Computed values

Within HSE06, monoclinic Cl6OSi2 [C2/c, no. 15] is found to have a theoretical smallest valence-to-conduction band separation at the same k-point of 7.25 eV.